Simulation summary

When CaAgAs [Pnma] is calculated with r2SCAN, the silver 4d occupation number per atom is 9.9, the band center ε_4d − E_VBM of occupied Ag states is -5.19 eV, the arsenic 4s occupation number per atom is 1.8, the band center ε_4s − E_VBM of occupied As states is -11.21 eV, the arsenic 4p occupation number per atom is 4.7 and the band center ε_4p − E_VBM of occupied As states is -2.84 eV.
When C8H16N2O3 [P-1] is calculated with HSE06, the calculated band gap Eg is 6.15 eV.
We ran r2SCAN on NaLaTe2O6 [C2/c] and found that its Bader volume averaged over Na sites is 8.6 Å³, its Bader volume averaged over La sites is 18.6 Å³, its Bader volume averaged over Te sites is 18.0 Å³ and its Bader volume averaged over O sites is 14.6 Å³.
We ran HSE06 on Ag2HgCdF8 [F222] and found that its magnitude of the largest Ag magnetic moment within atomic spheres is 0.63 μB.
When TiCoRhCu [Pmmm] is calculated with r2SCAN, the ⟨q_Bader⟩(Ti) is 1.46 e, the ⟨q_Bader⟩(Co) is -0.25 e, the ⟨q_Bader⟩(Rh) is -0.93 e and the ⟨q_Bader⟩(Cu) is -0.29 e.
We ran r2SCAN on ZrRhAg2 [I4/mmm] and found that its interband imaginary permittivity ε″ at 0.5 eV is 4.2, its interband imaginary permittivity ε″ at 0.75 eV is 9.9, its interband imaginary permittivity ε″ at 1 eV is 11, its interband imaginary permittivity ε″ at 1.25 eV is 15, its interband imaginary permittivity ε″ at 1.5 eV is 17 and its interband imaginary permittivity ε″ at 2 eV is 22.
When HfAl4C4 [P-3m1] is calculated with r2SCAN, the interband imaginary permittivity ε″ at 0.5 eV is 3.4, the interband imaginary permittivity ε″ at 0.75 eV is 2.8, the interband imaginary permittivity ε″ at 1 eV is 2.1, the interband imaginary permittivity ε″ at 1.25 eV is 3.9, the interband imaginary permittivity ε″ at 1.5 eV is 6.2 and the interband imaginary permittivity ε″ at 2 eV is 8.3.
We ran HSE06 on usovite (Ba2CaMgAl2F14) and found that its calculated band gap Eg is 9.75 eV.
When SrCaCuAs2 [Cmc21] is calculated with r2SCAN, the DOS at EF is 0.56 per eV per atom.
When TlNi(CO3)2 [R-3] is calculated with r2SCAN+U, the energy above the hull (EAH) is 64 meV atom⁻¹, the calculated density is 5.66 g/cm^3 and the formation enthalpy with spin-orbit coupling is -1.326 eV per atom.
We ran r2SCAN on HoMgSn [I4/mmm] and found that its DOS at EF is 0.32 per eV per atom.
We ran r2SCAN on Sr2MgCuZn2 [Ibam] and found that its average volume per atom is 26.2 Å^3/atom.
We ran r2SCAN on V12WSi3 [Pmmm] and found that its ωp is 2.02 eV, its √⟨v_F²⟩ is 1.48 ×10⁵ m/s, its figure of merit ρ0λ is 19.3 ×10⁻¹⁶ Ω m², its ħω_p,min is 1.98 eV, its plasma frequency along the direction where it is highest is 2.05 eV and its ρλ product along the best axis is 18.5 ×10⁻¹⁶ Ω m².
When C18H16N14O2Zn [P-1] is calculated with r2SCAN+rVV10, the minimum oxygen–hydrogen bond distance d_min is 0.98 angstrom, the minimum carbon–hydrogen bond distance d_min is 1.08 angstrom, the N–N nearest-neighbor distance is 1.30 angstrom, the minimum carbon–nitrogen bond distance d_min is 1.31 angstrom, the C–C nearest-neighbor distance is 1.38 angstrom and the minimum zinc–nitrogen bond distance d_min is 2.10 angstrom.
When LaRhPtSb2 [P4/nmm] is calculated with r2SCAN, the partial DOS of La 5d states at EF per eV and La atom is 0.45, the partial DOS of La 4f states at EF per eV and La atom is 0.083, the partial DOS of Pt 5d states at EF per eV and Pt atom is 0.19, the partial DOS of Rh 4d states at EF per eV and Rh atom is 0.54, the partial DOS of Sb 5s states at EF per eV and Sb atom is 0.046 and the partial DOS of Sb 5p states at EF per eV and Sb atom is 0.26.
When Sr4Hf3SnO12 [P-1] is calculated with r2SCAN shifted to the HSE06 gap, the static index of refraction (electronic only) is 1.94, the high-frequency dielectric constant is 3.76, the optical constant n at 589 nm is 1.97, the double refraction at long wavelengths is 0.009, the Δn(589 nm) is 0.010 and the V-number is 45.
We ran r2SCAN on Pd2PtAu3 [P-1] and found that its palladium 4d occupation number per atom is 9.4, its band center ε_4d − EF of occupied Pd states is -2.13 eV, its platinum 5d occupation number per atom is 9.1, its band center ε_5d − EF of occupied Pt states is -2.61 eV, its gold 5d occupation number per atom is 9.7 and its band center ε_5d − EF of occupied Au states is -4.01 eV.
When Na2AgTiF8 [Cmmm] is calculated with r2SCAN shifted to the HSE06 gap, the photon energy at which the direct absorption coefficient reaches 1 μm⁻¹ is 3.05 eV, the calculated optical absorption onset relative to Eg is 0.04 eV, the photon energy at which the direct absorption coefficient reaches 10 μm⁻¹ is 3.05 eV, the direct-transition absorption coefficient α(589 nm) is 0.00 per μm and the theoretical maximum power conversion efficiency of a 0.5 μm thick solar cell from direct absorption is 1.6 %.
We ran r2SCAN+rVV10 shifted to the HSE06 gap on ZnBr2·2H2O [Immm] and found that its static index of refraction (electronic only) is 1.70, its high-frequency dielectric constant is 2.89, its optical constant n at 589 nm is 1.73, its double refraction at long wavelengths is 0.026, its Δn(589 nm) is 0.026 and its V-number is 36.
We ran r2SCAN on Al2(HPO3)3 [P63/m] and found that its EFG tensor eigenvalue Vzz for Al is 0.24 ×10²¹ V/m², its (Vxx − Vyy)/Vzz at the Al site is 0.00, its unsigned quadrupole coupling constant (QCC) of Al is 0.838 MHz, its highest Al NQR frequency is 0.251 MHz, its EFG tensor eigenvalue Vzz for H is 1.79 ×10²¹ V/m² and its (Vxx − Vyy)/Vzz at the H site is 0.00.
We ran HSE06 on NaIO2F2 [Cmcm] and found that its calculated smallest direct band-gap energy Eg,dir is 6.15 eV, its calculated band gap with SOC is 5.94 eV and its calculated minimum vertical band gap in the presence of SOC is 6.06 eV.
We ran r2SCAN+U+rVV10 on KCuMgCl5 [C2/c] and found that its heat of formation is -1.61 eV per atom.
We ran r2SCAN+rVV10 on Ca2LaIr [Cmcm] and found that its shear modulus is 17.7 GPa, its Young's modulus (Y) is 44.6 GPa, its Poisson's ratio ν is 0.26, its calculated density is 5.50 g/cm^3, its hydrostatic bulk modulus is 29.5 GPa and its AU is 0.44.
We ran r2SCAN on BaMg2Zn2Ge2 [R-3m] and found that its hyperbolic bandwidth is 0.00 eV and its mean interband ε″ (800–2500 nm) is 19.
We ran r2SCAN+rVV10 on La3GaO [Pm-3m] and found that its average volume per atom is 24.8 Å^3/atom.
When BaSr2Fe2N4 [Immm] is calculated with r2SCAN, the calculated band gap Eg is 0.41 eV.
We ran r2SCAN on Mg2TiPt9 [P4/mmm] and found that its reflectance (λ = 450 nm) is 66 %, its reflectance (λ = 550 nm) is 68 %, its reflectance (λ = 633 nm) is 66 % and its reflectance (λ = 650 nm) is 65 %.
When La2YAu2Zn2Si4 [Immm] is calculated with r2SCAN, the EFG tensor eigenvalue Vzz for Zn is 1.51 ×10²¹ V/m², the (Vxx − Vyy)/Vzz at the Zn site is 0.55, the unsigned quadrupole coupling constant (QCC) of Zn is 4.45 MHz and the highest Zn NQR frequency is 1.27 MHz.
When MgRh2Al2 [P4/mbm] is calculated with r2SCAN, the minimum rhodium–aluminum bond distance d_min is 2.52 angstrom and the minimum magnesium–aluminum bond distance d_min is 2.80 angstrom.
We ran r2SCAN+rVV10 on KIn2GaBr4 [P2/m] and found that its average volume per atom is 33.8 Å^3/atom.
We ran r2SCAN+U on Tl2LaCu3F12 [P-1] and found that its ⟨q_Bader⟩(Tl) is 0.91 e, its ⟨q_Bader⟩(La) is 2.41 e, its ⟨q_Bader⟩(Cu) is 1.54 e and its ⟨q_Bader⟩(F) is -0.74 e.
Experiment gives ZrHg3 (Pm-3m) a band gap of 0 eV (a metal, no gap). We ran r2SCAN on ZrHg3 [Pm-3m] and found that its calculated band gap with SOC is 0.00 eV.